First-principles data

A (221)-oriented surface of MgRh₂Sn (No. 225) was studied in r²SCAN, where its E_vac − EF equals 4.2 eV. Within r²SCAN, a (001)-oriented surface of PdTe₅ (No. 10) is found to have an E_vac − EF of 4.6 eV. A (110)-oriented surface of YCrB₄ (No. 55) was studied in PBEsol, where its E_vac − EF equals 3.7 eV. Within r²SCAN, a (001)-oriented surface of HfTiSb (No. 139) is found to have an E_vac − EF of 3.2 eV. Within r²SCAN, a (103)-oriented surface of ditantalum boride (No. 140) is found to have an E_vac − EF of 4.0 eV. A (013)-oriented surface of NbPt₂ (No. 71) was studied in r²SCAN, where its E_vac − EF equals 4.8 eV. Within r²SCAN+rVV10, a (100)-oriented surface of Tb₂MgNi₂ (No. 127) (nonmagnetic calculation) is found to have an E_vac − EF of 3.5 eV. A (211)-oriented surface of TiW₃ (No. 225) was studied in r²SCAN, where its E_vac − EF equals 4.1 eV. Within PBEsol, a (301)-oriented surface of ScV₂Al₄ (No. 139) is found to have an E_vac − EF of 4.1 eV. A (10-10)-oriented surface of HoAu₃Ga₇ (No. 167) was studied in r²SCAN+rVV10, where its E_vac − EF equals 4.3 eV. Within r²SCAN+rVV10, a (010)-oriented surface of LaCu₂In₂ (No. 12) is found to have an E_vac − EF of 3.9 eV. Within PBEsol, a (010)-oriented surface of ε-Au₃In is found to have an E_vac − EF of 4.7 eV.